We ran DFT-r2SCAN on an O atom (bonded to 2 In and 1 Ga; 3.42 Å from the defect) at an O vacancy (charge 0; the missing O was bonded to 1 In, 1 Ga and 1 Zn; nearest metals Ga at 1.6 Å, In at 2.4 Å, Zn at 2.5 Å, Zn at 2.8 Å and In at 3.0 Å) in InGaZnO<sub>4</sub> (amorphous, quench rate = 270 K/ps) (remark: such values missed their lab check; a learned potential made the glass; it may ionize in a larger cell) and found that its electric quadrupole coupling constant C_Q of the O-17 nucleus is 5.44 MHz and its EFG asymmetry parameter η is 0.55. We ran LAK on r2SCAN geometries on an O atom (bonded to 3 In and 1 Ga; 3.25 Å from the defect) at interstitial H (charge +1; as a hydroxyl; nearest metals Ga at 2.4 Å, In at 2.7 Å, In at 2.8 Å, Ga at 3.1 Å and Ga at 3.3 Å) in amorphous indium gallium oxide with an atomic In:Ga ratio of 1:1 (remark: such values missed their lab check; a learned potential made the glass) and found that its electric quadrupole coupling constant C_Q of the O-17 nucleus is 3.21 MHz. We ran DFT-r2SCAN on an O atom (bonded to 1 In, 2 Ga and 1 Zn at 1.91 to 2.20 Å) in amorphous In-Ga-Zn oxide (In:Ga:Zn = 1:3:2) (defect-free, quenched sample 5) (remark: such values missed their lab check; a learned potential made the glass) and found that its electric quadrupole coupling constant C_Q of the O-17 nucleus is 2.45 MHz and its EFG asymmetry parameter η is 0.75. We ran DFT-r2SCAN on an O atom (bonded to 4 In; 3.24 Å from the defect) at interstitial H (charge -1; as H on metal; nearest metals In at 1.8 Å, In at 2.0 Å, In at 2.4 Å, In at 3.2 Å and In at 3.6 Å) in amorphous In-Ga-Zn oxide (In:Ga:Zn = 4:1:1) (remark: such values missed their lab check; a learned potential made the glass; the structure isn't a minimum in HSE06; usually not the lowest form at this charge; includes a lasting rearrangement of the glass; the sign means little, as η is near 1) and found that its electric quadrupole coupling constant C_Q of the O-17 nucleus is 1.62 MHz and its EFG asymmetry parameter η is 1. When an O atom (bonded to 3 In and 1 Zn; 3.04 Å from the defect) at an O vacancy (charge 0; the missing O was bonded to 2 In and 1 Zn; nearest metals In at 1.7 Å, Zn at 1.8 Å, In at 1.9 Å, In at 3.3 Å and Zn at 3.3 Å) in non-crystalline In–Ga–Zn oxide with [In]:[Ga]:[Zn] = 3:1:1 is calculated with DFT-r2SCAN (remark: such values missed their lab check; a learned potential made the glass; it may ionize in a larger cell; includes a lasting rearrangement of the glass), the electric quadrupole coupling constant C_Q of the O-17 nucleus is -1.91 MHz and the EFG asymmetry parameter η is 0.64. When an O atom (bonded to 4 In at 2.16 to 2.35 Å) in amorphous indium zinc oxide with an atomic In:Zn ratio of 1:1 (quenched sample no. 4, free of defects) is calculated with HSE06 on r2SCAN geometries (remark: such values missed their lab check; a learned potential made the glass), the electric quadrupole coupling constant C_Q of the O-17 nucleus is 1.87 MHz. We ran LAK on r2SCAN geometries on an O atom (bonded to 3 In and 1 Zn; 3.89 Å from the defect) at an O vacancy (charge +2; the missing O was bonded to 3 In and 1 Zn; nearest metals In at 2.5 Å, In at 2.5 Å, In at 2.6 Å, Zn at 2.7 Å and In at 3.3 Å) in non-crystalline In–Ga–Zn oxide with [In]:[Ga]:[Zn] = 10:1:1 (remark: such values missed their lab check; a learned potential made the glass) and found that its electric quadrupole coupling constant C_Q of the O-17 nucleus is 1.57 MHz. When an O atom (neighbours Zn at 1.97 Å (which has 3 O), Zn at 1.99 Å (4 O), In at 2.12 Å (6 O), Zn at 2.15 Å (4 O); H at 2.24 Å; 2.04 Å from the defect) at an O vacancy holding one H (charge -1; as H on metal; the missing O was bonded to 4 Zn; nearest metals Zn at 1.5 Å, Zn at 1.7 Å, In at 2.1 Å, Zn at 2.7 Å and Zn at 3.3 Å) in amorphous In-Ga-Zn oxide (In:Ga:Zn = 1:1:4) is calculated with DFT-r2SCAN (remark: such values missed their lab check; a learned potential made the glass; it may ionize in a larger cell; metals trap two of the electrons, and in HSE06 such forms are almost never as stable as charge +1), the electric quadrupole coupling constant C_Q of the O-17 nucleus is 1.97 MHz and the EFG asymmetry parameter η is 0.57. When an O atom (bonded to 2 Ga and 1 Zn at 1.88 to 1.95 Å) in non-crystalline In–Ga–Zn oxide with [In]:[Ga]:[Zn] = 2:1:1 (quenched sample no. 7, free of defects) is calculated with r2SCAN with semicore states (remark: such values missed their lab check; a learned potential made the glass; the sign means little, as η is near 1), the electric quadrupole coupling constant C_Q of the O-17 nucleus is -3.16 MHz. When an O atom (bonded to 2 In, 1 Ga and 1 Zn; to 2 In and 1 Ga without the defect; 3.46 Å from the defect) at an O vacancy holding one H (charge -1; as H on metal; the missing O was bonded to 2 In and 2 Zn; nearest metals In at 2.1 Å, Zn at 2.2 Å, Zn at 2.3 Å, In at 2.4 Å and In at 2.8 Å) in non-crystalline In–Ga–Zn oxide with [In]:[Ga]:[Zn] = 4:2:3 is calculated with LAK on r2SCAN geometries (remark: such values missed their lab check; a learned potential made the glass; it may ionize in a larger cell; metals trap two of the electrons, and in HSE06 such forms are almost never as stable as charge +1), the electric quadrupole coupling constant C_Q of the O-17 nucleus is -2.21 MHz. When an O atom (bonded to 3 In and 1 Zn; 3.75 Å from the defect) at an O vacancy (charge 0; the missing O was bonded to 1 In and 3 Zn; nearest metals Zn at 1.7 Å, In at 1.9 Å, Zn at 2.1 Å, Zn at 2.4 Å and Zn at 3.2 Å) in amorphous indium zinc oxide with an atomic In:Zn ratio of 1:3 is calculated with LAK on r2SCAN geometries (remark: such values missed their lab check; a learned potential made the glass; it may ionize in a larger cell; the sign means little, as η is near 1), the electric quadrupole coupling constant C_Q of the O-17 nucleus is -1.89 MHz. When an O atom (bonded to 1 In and 3 Ga; 3.99 Å from the defect) at an O vacancy holding one H (charge +1; as H on metal; the missing O was bonded to 3 Ga; nearest metals Ga at 1.8 Å, Ga at 2.0 Å, Ga at 2.1 Å, Ga at 2.8 Å and Ga at 3.4 Å) in non-crystalline In–Ga–Zn oxide with [In]:[Ga]:[Zn] = 1:4:1 is calculated with LAK on r2SCAN geometries (remark: such values missed their lab check; a learned potential made the glass), the electric quadrupole coupling constant C_Q of the O-17 nucleus is 2.61 MHz.